DFT results

| Formula | Space group | Case | Functional | Hole effective mass (harmonic mean over directions) [mₑ] | Strain energy per atom [meV per atom] | Mean in-plane normal stress in the tension-positive convention [GPa] |
|---|---|---|---|---|---|---|
| monoclinic As1 Ga2 P1 | Cm | -2% biaxial strain in the (100) plane | LDA | 0.164 | 9.610 | -3.649 |